Simulation summary

Compound, Symmetry, Case, Theory, Result
orthorhombic K2S3(010), "Cmc2_1, No. 36", K termination above K and 2 S, r2SCAN+rVV10, "K surface-atom displacement along the outward normal, referenced to the slab center -0.19 Å"
tetragonal Ti8GaN4(001), "I4/m, No. 87", Ti8GaN4 termination above Ti8GaN4, r2SCAN, "Ga surface-atom displacement along the outward normal, referenced to the slab center -0.28 Å; Ti surface-atom displacement along the outward normal, referenced to the slab center -0.09 Å; N surface-atom displacement along the outward normal, referenced to the slab center -0.04 Å"
Ag2S2O7, P-1, "(100) surface, ending in O over O, O and 2 Ag", r2SCAN, "O surface-atom displacement along the outward normal, referenced to the slab center 0.07 Å"
trigonal In3Pt2(01-11), "P-3m1, No. 164", In termination above Pt, r2SCAN, "In surface-atom displacement along the outward normal, referenced to the slab center -0.23 Å"
BaZn2Al2, I4/mmm, "(101) surface, ending in Zn over Al", r2SCAN, "Zn surface-atom displacement along the outward normal, referenced to the slab center -0.05 Å"
hexagonal PbCuPr(0001), "P6_3/mmc, No. 194", a half layer of Pr termination above CuPb, r2SCAN, "Pr surface-atom displacement along the outward normal, referenced to the slab center -0.42 Å"
orthorhombic CoW3B3(100), "Cmcm, No. 63", CoW3B3 termination above CoW3B3, r2SCAN, "W surface-atom displacement along the outward normal, referenced to the slab center -0.12 Å; Co surface-atom displacement along the outward normal, referenced to the slab center -0.03 Å; B surface-atom displacement along the outward normal, referenced to the slab center -0.08 Å"
Al6Ge5, R-3c, "(0001) surface, ending in Ge over 3 Al", r2SCAN, "Ge surface-atom displacement along the outward normal, referenced to the slab center 0.65 Å"